Calculated properties

Crystal & Space group & Case & Theory & Remark & Result \\
\hline
bixbyite indium oxide & Ia$\bar{3}$ & substitutional phosphorus impurity at the indium site (PIn), indium site of C2 point symmetry, charge q = +2, scattering from mobile carriers omitted, [defect] = 1 × 10²⁶ m⁻³ & HSE06 (partly with r2SCAN force constants) + T-matrix and Boltzmann transport & the same calculation in r2SCAN missed its lab check on dopants that give free carriers; the defect's scattering is probably a little low & average phonon-defect scattering rate at 0.5 THz due to force-constant changes only 0.33 ns⁻¹; average phonon-defect scattering rate at 1 THz due to force-constant changes only 5.8 ns⁻¹; average phonon-defect scattering rate at 1.5 THz due to force-constant changes only 41 ns⁻¹; average phonon-defect scattering rate at 2 THz due to force-constant changes only 180 ns⁻¹; average phonon-defect scattering rate at 3 THz due to force-constant changes only 190 ns⁻¹; average phonon-defect scattering rate at 4 THz due to force-constant changes only 160 ns⁻¹ \\
anatase-phase TiO$_{2}$ with 2 B substituted for Ti and 1 O atom removed in a cell of 8 formula units & - & lowest-energy config. found, stress σ = 0 & DFT (PBEsol) & the same calculation in r2SCAN+rVV10 missed its lab check; the rutile cell is probably only metastable; the anatase cell is probably only metastable; these methods wrongly put other TiO2 phases below rutile & relative energy (rutile = 0) -76.8 meV per formula unit \\